{"formula": "orthorhombic Hf4O (hafnium oxide)", "sg": "Fdd2", "case": "(010) facet, d_slab = 13.9 Å", "xc": "DFT-PBEsol", "work function [eV]": 3.49}
{"formula": "Ta2RuN3", "sg": "P-62m", "case": "(10-10) surface, 13.3 Å film", "xc": "HSE12", "work function [eV]": 4.64}